First-principles data

compound & space group & system & method & remark & result \\
\hline
Sc$_2$TiPt$_6$Al$_3$ & I4/mmm & - & r2SCAN & - & average volume per atom 16 Å³ per atom \\
Mg4VO5 & P63/mmc & - & Boltzmann equation in r2SCAN+U & without scattering by spins & mean phonon thermal conductivity κ$_{ph}$ at 300 K calculated using r2SCAN with a Hubbard U correction 25.9 W/m·K \\
Hf$_3$Co & Cmcm & - & r2SCAN & - & largest local moment 0.87 μB; magnetisation μ$_{0M}$ 0.00 T; magnitude of the spin polarization at the Fermi level 0.00 %; magnetic energy difference ΔE = E$_{other}$ − E$_{FM}$ (lowest-energy other order) -19 meV per magnetic atom \\
Sc$_2$HfAu$_6$ & I4/mmm & - & PBEsol & - & G-modulus 55 GPa; elastic modulus 148 GPa \\
germanium disulphide & C2/c & - & DD-RSH-CAM with spin-orbit coupling & - & offset of the lowest direct gap above the band gap calculated with DD-RSH-CAM 0.00 eV \\
Y$_2$HfN$_3$ & Immm & - & r2SCAN & - & transparency bandwidth above the lowest plasmon energy 0.76 eV; energy width of the hyperbolic regime 0.00 eV; chroma 63; perceptual lightness L* 42; CIE a* 63; b* value -3 \\
LiBe3Al4B4 & P-43m & - & r2SCAN & - & volumetric mass density 2.44 g/cc; energy relative to competing phases 58 meV atom⁻¹; cohesive energy (E$_{coh}$) 4.40 eV/atom; Fermi-level density of states 0.14 per eV per atom \\
Bi4PdTe3 & R3m & - & HSE06, intrinsic part, bands filled at 300 K & - & spin-Hall conductivity (SHC) at the HSE06 level 334 ħ/e S/cm; HSE06 intrinsic SHC for a spin current polarized along its flow direction 100 ħ/e S/cm \\
PdAg$_3$H & P4/mmm & - & r2SCAN & - & signed spin polarisation of the current (majority +, minority −) 0.00 %; lowest Drude plasma frequency in any crystal direction 6.73 eV; largest principal plasma frequency 7.08 eV; resistivity scaling figure of merit ρ$_0$ × λ 11.6 10⁻¹⁶ Ω m²; ρ$_{0λ}$ along the optimal transport axis 11.3 10⁻¹⁶ Ω m²; worst-axis ρλ product 12.3 10⁻¹⁶ Ω m² \\
alpha2-trititanium aluminide & - & (10$\bar{1}$0) surface & r2SCAN & - & surface energy per unit area 2.2 J/m2 \\
Ba3LaInP4 & R3m, rhombohedral & - & r2SCAN & - & average volume per atom 32 Å³ per atom \\
Ba3Au3InO6 & R-3m & - & r2SCAN & - & mean screening shift of the O 1s core level 1.20 eV \\
NaHoSe$_2$ & R$\bar{3}$m & carriers: electrons & PBEsol, with HSE06's band energies & - & μ$_n$ from full matrix elements, maximum over axes 55 cm²/Vs; ab-plane electron mobility μ$_e$ for tetragonal, trigonal or hexagonal symmetry 55 cm²/Vs; μ$_e$ along c 43 cm²/Vs; electron weighted mobility μ$_w$ (mobility × DOS mass^(3/2)) 70 cm²/Vs; electron momentum relaxation time 14 fs; abs(S) at n$_e$ = 10¹⁸ cm⁻³ (same model) 490 uV/K \\
KPaO3 & R-3c & (12-32) surface & r2SCAN & - & surface energy per unit area 1.1 J/m2 \\
Si$_3$As$_4$O$_{12}$ & P1 & (001) surface & r2SCAN & - & surface energy per unit area 0.3 J/m2 \\
InSbS$_3$ & R3m & - & HSE06 & - & calculated minimum direct energy gap 1.38 eV; calculated band gap including spin-orbit coupling 1.24 eV \\